Simulation summary

Crystal, Symmetry, System, Theory, Calculated Eg (direct) [eV]
GaAl3BP5, R3m, -2% biaxial strain in the (0001) plane, LDA, 1.069
SbS2, C2, in the AsS2 lattice, HSE06+D3(BJ), 1.748